Simulation summary

cubic Y2O3 (Ia-3, #206), Co_Y center, on the Y site with 6 O neighbours at a mean 2.28 Å, net spin 3 μB at charge +1 and 4 μB at charge 0, in a metastable form at charge +1; HSE06 (remark: the same atoms are lower as another defect; such values missed their lab check); relaxation energy (charge +1, from the geometry of charge 0) 0.90 eV; Huang Rhys factor (charge +1, from the geometry of charge 0) 21; effective phonon energy (charge +1, along the +1/0 configuration coordinate) 35 meV; relaxation energy (charge 0, from the geometry of charge +1) 1.21 eV; Huang Rhys factor (charge 0, from the geometry of charge +1) 33; effective phonon energy (charge 0, along the +1/0 configuration coordinate) 32 meV
A-La2O3, Ni_La center, net spin 2 μB at charge -1 and 1 μB at charge -2, in a metastable form at charge -1; HSE06 (remark: it has rearranged away from the named sites; such values missed their lab check); relaxation energy (charge -1, from the geometry of charge -2) 1.18 eV; Huang Rhys factor (charge -1, from the geometry of charge -2) 42; effective phonon energy (charge -1, along the -1/-2 configuration coordinate) 24 meV; relaxation energy (charge -2, from the geometry of charge -1) 1.19 eV; Huang Rhys factor (charge -2, from the geometry of charge -1) 39; effective phonon energy (charge -2, along the -1/-2 configuration coordinate) 26 meV